First-principles data

| formula | space group | case | method | remark | result |
|---|---|---|---|---|---|
| TaO₂ | - | free-standing 2D crystal | PET-OMat-S (machine-learned potential) | without LO-TO splitting | highest zone-center phonon frequency 542 cm⁻¹ |
| cubic FeCuIr₄Se₈ | F-43m | -0.5% [001] uniaxial strain | PBE | not the ground state | volume 20.4 Å³ per atom |